Computed values

| Compound | Space group | Functional | Remark | Heat of formation [eV/atom] |
|---|---|---|---|---|
| LaOsSi3 | I4mm | PET-MAD-S 1.6 (machine-learned potential) | - | -0.65 |
| TlInTi₂O₇ (thallium indium titanium oxide) | C2, #5 | DFT (PBEsol) | - | -2.20 |
| ordered Sn₀.₈Ge₀.₂Te | R3̄m, #166 | MACE-MPA-0 (machine-learned potential) | - | -0.26 |
| C₃Pb₃Si₂ | Fmm2, #42 | r2SCAN meta-GGA | - | 0.72 |
| LaYO2Te | I4mm | DFT-LDA | - | -3.26 |
| LuSc3In2N6 | P3m1 | HSE06 hybrid DFT | - | -1.25 |
| CoMn₂Pd₃Ti₃Zr₃ | Cmm2, #35 | SevenNet-l3i5 (machine-learned potential) | - | -0.49 |
| Nb-V-Au compound NbV₃Au₄ | I4/mmm, #139 | PET-OMat-S (machine-learned potential) | - | 0.02 |
| S₃SeTl₃V | R3m, #160 | vdW-DF2 | - | -0.81 |
| Hf-Au-Ag compound HfAuAg₂ | I4/mmm, #139 | PET-OMat-S (machine-learned potential) | - | -0.15 |
| RhNiP (rhodium nickel phosphide) | P6̄2m, #189 | OFR2 | doubtful: it includes the strain energy of another functional's geometry | -0.59 |
| W-Ru-Pt compound W₂RuPt | I4/mmm, #139 | vdW-DF3-opt1 | - | -0.18 |
| Mg-Pd-Sn compound Mg₄PdSn | I422, #97 | HSE06 hybrid DFT | - | -0.35 |
| Rb₂ScGaBr₆ (rubidium scandium gallium bromide) | R3̄, #148 | WC | - | -1.79 |
| Ag₂Ga₂SeTe₃ | C2, #5 | HSE06 hybrid DFT | - | -0.44 |
| Hf₃Si (hafnium silicide) | I4/mmm, #139 | HSE06 hybrid DFT | doubtful: it includes the strain energy of another functional's geometry | -0.25 |
| GeO₆Sc₂Zn | P3̄m1, #164 | r2SCAN+D3(BJ) | - | -2.41 |
| WMo2Cr | P4/mmm | SCAN | doubtful: it includes the strain energy of another functional's geometry | 0.06 |
| BiS₄Sb₃Te₂ | Cm, #8 | PBEsol+D3 | doubtful: it includes the strain energy of another functional's geometry | -0.27 |
| Pt-Cu-Al compound PtCu₂Al | P2/m, #10 | r2SCAN-L | doubtful: it includes the strain energy of another functional's geometry | -0.40 |
| TlCuHfSe₃ (thallium copper hafnium selenide) | Cmcm, #63 | DFT (PBEsol) | - | -0.84 |
| BaAlIn₂Ge (barium aluminum indium germanide) | Imm2, #44 | r2SCAN meta-GGA | - | -0.36 |
| La₂Y₂O (lanthanum yttrium oxide) | P4/mmm, #123 | DFT (PBEsol) | - | -1.19 |
| MgSc₂HfN₄ (magnesium scandium hafnium nitride) | P2/m, #10 | RPA@r2SCAN | - | -1.82 |